Calculated properties

Compound; Case; Method; Result
planar-constrained hexagonal h-GaN with 16.7% of the cations replaced by La; clamped to the wurtzite phase's (0001) plane at -1% biaxial strain, one quasi-random Ga40La8N48 cell; r²SCAN+rVV10; "mean Bader charge of Ga 1.61 e; mean Bader charge of La 1.87 e; mean Bader charge of N -1.66 e"
Ca-doped wurtzite GaN with 12.5% cation substitution and compensating N vacancies on 4.17% of N sites; stress-free, one quasi-random Ga42Ca6N46 cell; r²SCAN+rVV10; "mean Bader charge of Ga 1.63 e; mean Bader charge of Ca 1.43 e; mean Bader charge of N -1.68 e"